Computed values

HSE06+D3 gives BaSeO3 in P2_1/m a magnetic moment per atom of 0.00 Bohr magnetons per atom.

r2SCAN meta-GGA predicts that Au2ThP2 in P-3m1 (remark: without LO-TO splitting) has a highest phonon wavenumber at q = 0 (without LO–TO splitting) of 257 cm^-1.

r2SCAN, of the electrons alone, at long wavelengths gives CaB2O4 in C2/c a refractive index n of 1.653 and a birefringence Δn of 0.137.

HSE06 hybrid DFT gives AlHg2NaBr6 in P1 a computed Eg^dir of 4.05 eV.

r2SCAN meta-GGA gives Pt4Hf3Sb4 in P-43m an average volume per atom of 23.0 Å³/atom.

r2SCAN meta-GGA gives RbAgTa2O6 in R3m a static dielectric constant κ of 180.5.

r2SCAN meta-GGA predicts that InPd4LiGe in P4/mmm has a D_calc of 9.25 g/cc, an E_compound − E_competing phases of 29 meV atom⁻¹, a cohesive energy of the solid of 4.02 eV/atom and a DOS at EF of 0.21 per eV per atom.

r2SCAN+rVV10 gives Sn5CdTe6 in P3m1 a magnetic moment per atom of 0.00 Bohr magnetons per atom.

HSE06 hybrid DFT predicts that IrBr3 in C2/m has a computed Eg^dir of 2.84 eV.

PBEsol, for the best-conducting or the mean polarisation predicts that In3Mg2Li in Pmma (wavelength: 250, thickness: 10) has a lowest plasmon energy for the electric field along the most conductive direction or averaged over directions of 11.24 eV.

HSE06 hybrid DFT gives PdK2CsF5 in P4/mbm a computed electronic band gap of 4.72 eV.

HSE06 hybrid DFT gives Li4H3F in P3m1 a computed Eg^dir of 5.59 eV and a D_calc of 1.05 g/cc.